{"formula": "In2AsP", "sg": "P4/mmm", "case": "+2.25% shear strain between [001] and [110]", "xc": "BEEF-vdW", "remark": "doubtful: the k-mesh, or the interpolation on it, may be too coarse", "energy relative to the unstrained cell [meV/atom]": 0.486, "shear stress [GPa]": 0.377}
{"formula": "PbSnSeTe", "sg": "Pmm2, No. 25", "case": "(001) biaxial strain, ε∥ = +2.4%, ε⊥ = 0", "xc": "DFT-r2SCAN", "energy relative to the unstrained cell [meV/atom]": 10.58, "mean in-plane stress, positive in tension [GPa]": 2.187}
{"formula": "In₂Ga₃P₄As", "sg": "Cm, No. 8", "case": "uniaxially strained by +2% along [100], zero transverse strain", "xc": "MACE-MPA-0 (machine-learned potential)", "energy relative to the unstrained cell [meV/atom]": 3.658, "uniaxial stress, positive in tension [GPa]": 2.438}
{"formula": "InAl₃S₄", "sg": "P6₃mc, No. 186", "case": "ε_biax = +3% in the (0001) plane", "xc": "HSE06+D3", "remark": "doubtful: two programs disagree under rev-vdW-DF2", "energy relative to the unstrained cell [meV/atom]": 15.78}
{"formula": "ZnTe", "sg": "P6₃mc, No. 186", "case": "ε_biax = +2% in the (0001) plane", "xc": "DFT-r2SCAN", "energy relative to the unstrained cell [meV/atom]": 6.862, "mean in-plane stress, positive in tension [GPa]": 1.951}
{"formula": "Cu₂O", "sg": "Imma, No. 74", "case": "ε_biax = +1% in the (010) plane", "xc": "PET-MAD-S 1.6 (machine-learned potential)", "remark": "doubtful: it relaxed to a cell whose proportions differ from the given one's by over 8%", "energy relative to the unstrained cell [meV/atom]": 0.039, "mean in-plane stress, positive in tension [GPa]": 0.177}
{"formula": "CsGaTe₂", "sg": "Ama2, No. 40", "case": "+2.25% shear deformation between [100] and [001]", "xc": "PET-MAD-S 1.6 (machine-learned potential)", "energy relative to the unstrained cell [meV/atom]": 0.159, "shear stress [GPa]": 0.040}
{"formula": "YbPt", "sg": "Pm3̄m, No. 221", "case": "ε_biax = -1.2% in the (111) plane", "xc": "DFT-HSE06", "energy relative to the unstrained cell [meV/atom]": 2.857, "mean in-plane stress, positive in tension [GPa]": -1.834}
{"formula": "BN", "sg": "P6̄m2, No. 187", "case": "uniaxial strain ∥ [11̄00]: +2%", "xc": "rev-vdW-DF2", "energy relative to the unstrained cell [meV/atom]": 8.927, "uniaxial stress, positive in tension [GPa]": 16.31}
{"formula": "CsGdO₂", "sg": "P6₃/mmc, No. 194", "case": "ε_biax = +3% in the (0001) plane", "xc": "MACE-MPA-0+D3(BJ) (machine-learned potential)", "energy relative to the unstrained cell [meV/atom]": 19.45, "mean in-plane stress, positive in tension [GPa]": 5.320}
{"formula": "MgCuZn2Se4", "sg": "I-42m", "case": "+1% uniaxial strain along [100]", "xc": "DFT-PBEsol", "energy relative to the unstrained cell [meV/atom]": 0.161, "uniaxial stress, positive in tension [GPa]": 0.217}
{"formula": "CsRbAg₆Te₄", "sg": "C2/m, No. 12", "case": "uniaxial strain ∥ [001]: +1.6%", "xc": "DFT-r2SCAN", "energy relative to the unstrained cell [meV/atom]": 0.378, "uniaxial stress, positive in tension [GPa]": 0.199}
{"formula": "Ba₂HfSTe₂Se", "sg": "Immm, No. 71", "case": "(010) biaxial strain, ε∥ = +1.6%, ε⊥ = 0", "xc": "CHGNet 0.3.0 (machine-learned potential)", "energy relative to the unstrained cell [meV/atom]": 3.196, "mean in-plane stress, positive in tension [GPa]": 0.885}
{"formula": "Sc₃Ni₂Ag", "sg": "P4/mmm, No. 123", "case": "ε_biax = -2.4% in the (100) plane", "xc": "DFT-r2SCAN", "remark": "doubtful", "energy relative to the unstrained cell [meV/atom]": 8.675}
{"formula": "NaAu₃ZrTe₄", "sg": "P4̄2m, No. 111", "case": "ε_biax = -3.6% in the (100) plane", "xc": "PET-MAD-S 1.6 (machine-learned potential)", "energy relative to the unstrained cell [meV/atom]": 14.50, "mean in-plane stress, positive in tension [GPa]": -2.137}
{"formula": "Ta₅Nb₂", "sg": "I4/mmm, No. 139", "case": "ε_biax = -1.5% in the (001) plane", "xc": "DFT-r2SCAN", "energy relative to the unstrained cell [meV/atom]": 7.001, "mean in-plane stress, positive in tension [GPa]": -4.218}
{"formula": "Sn₃Ge₄Si₃", "sg": "Imm2, No. 44", "case": "ε_biax = +0.75% in the (001) plane", "xc": "DFT-r2SCAN", "energy relative to the unstrained cell [meV/atom]": 0.967, "mean in-plane stress, positive in tension [GPa]": 0.880}
{"formula": "Ca₂TiSnPN₃", "sg": "Pm, No. 6", "case": "ε_biax = +1.2% in the (001) plane", "xc": "DFT-r2SCAN", "energy relative to the unstrained cell [meV/atom]": 2.597, "mean in-plane stress, positive in tension [GPa]": 2.403}
{"formula": "stannite Cu2HgGeS4", "sg": "I-42m", "case": "-1% uniaxial strain along [100]", "xc": "DFT-PBEsol", "energy relative to the unstrained cell [meV/atom]": 0.341, "uniaxial stress, positive in tension [GPa]": -0.477}
{"formula": "AgSc₄AlSe₈", "sg": "P4̄2m, No. 111", "case": "uniaxial strain ∥ [100]: -1.2%", "xc": "SevenNet-l3i5 (machine-learned potential)", "energy relative to the unstrained cell [meV/atom]": 0.219, "uniaxial stress, positive in tension [GPa]": -0.181}
{"formula": "LaAg₃Sb₂", "sg": "P3̄m1, No. 164", "case": "+2.25% shear deformation between [11̄00] and [112̄0]", "xc": "SOGGA", "energy relative to the unstrained cell [meV/atom]": 1.547, "shear stress [GPa]": 1.021}
{"formula": "CoCuAuNi₂", "sg": "P4mm, No. 99", "case": "ε_biax = +1.6% in the (001) plane", "xc": "EAM (force field)", "energy relative to the unstrained cell [meV/atom]": 1.535, "mean in-plane stress, positive in tension [GPa]": 1.125}
{"formula": "orthorhombic NaBF₄", "case": "uniaxial strain ∥ [001]: +1.2%", "xc": "DFT-PBEsol", "energy relative to the unstrained cell [meV/atom]": 0.048, "uniaxial stress, positive in tension [GPa]": 0.675}
{"formula": "TaZn7", "sg": "Fm-3m", "case": "+3% uniaxial strain along [111]", "xc": "PET-OMAD-S (machine-learned potential)", "energy relative to the unstrained cell [meV/atom]": 5.673, "uniaxial stress, positive in tension [GPa]": 4.105}
{"formula": "Ta₂CrFeRu₂", "sg": "C2/m, No. 12", "case": "uniaxial strain ∥ [100]: +4.5%", "xc": "MACE-MPA-0 (machine-learned potential)", "energy relative to the unstrained cell [meV/atom]": 17.84, "uniaxial stress, positive in tension [GPa]": 8.455}
{"formula": "Lu3ScGe4", "sg": "Cm", "case": "-2% biaxial strain in the (010) plane", "xc": "DFT-PBEsol", "energy relative to the unstrained cell [meV/atom]": 10.42, "mean in-plane stress, positive in tension [GPa]": -4.276}
{"formula": "C₆Br₄O₆Ru₂", "sg": "C2/m, No. 12", "case": "+2.4% shear deformation between [100] and [010]", "xc": "r2SCAN+D3(BJ)", "energy relative to the unstrained cell [meV/atom]": 0.172, "shear stress [GPa]": 0.120}
{"formula": "BaSrY₂O₅", "sg": "P1̄, No. 2", "case": "ε_biax = +1.5% in the (001) plane", "xc": "PET-OMat-S (machine-learned potential)", "energy relative to the unstrained cell [meV/atom]": 3.215, "mean in-plane stress, positive in tension [GPa]": 1.968}
{"formula": "NaB₆C", "sg": "Amm2, No. 38", "case": "ε_biax = +3% in the (001) plane", "xc": "MACE-MPA-0 (machine-learned potential)", "energy relative to the unstrained cell [meV/atom]": 17.96, "mean in-plane stress, positive in tension [GPa]": 11.48}
{"formula": "CdZnTe₂", "sg": "R3m, No. 160", "case": "ε_biax = -2% in the (0001) plane", "xc": "optB88-vdW", "energy relative to the unstrained cell [meV/atom]": 5.895, "mean in-plane stress, positive in tension [GPa]": -1.489}
{"formula": "Mg₂Cd₂HgTe₅", "sg": "Cm, No. 8", "case": "(001) biaxial strain, ε∥ = +2%, ε⊥ = 0", "xc": "PET-MAD-S 1.6 (machine-learned potential)", "energy relative to the unstrained cell [meV/atom]": 6.759, "mean in-plane stress, positive in tension [GPa]": 1.508}
{"formula": "TiAl3-type VPt₃", "case": "uniaxial strain ∥ [001]: -1%", "xc": "MEAM (force field)", "energy relative to the unstrained cell [meV/atom]": 1.504, "uniaxial stress, positive in tension [GPa]": -3.477}